When a neutral vacant Pd site in PdBi<sub>3</sub> in Im-3 is calculated with DFT-r2SCAN, the change of the net moment by a vacancy is 0.00 μB.

We ran TASK on AgHg<sub>2</sub>BS<sub>4</sub> in I-42m and found that its calculated excess of the least direct gap over the band gap in TASK is 0.43 eV.